Task: estimate the HSE06 ΔSCF on r2SCAN+rVV10 geometries result for a surface Hf atom (bonded to 4 O and 2 H; 0.8 Å below the adsorbate-free surface's top heavy atom) beside reacted SiHMe3 (split into C3H9Si (on Hf and O) and H (on Hf)) on pristine monoclinic HfO2(001) (adsorbed at an areal density of 0.95/nm²) (remark: its lab check passed, but had no case like this; the surface is metastable, as it has a lower form; other products may be lower; less sure for a transition metal in a compound).
Answer: Hf 4f7/2 core-level shift with respect to the substrate line -0.01 eV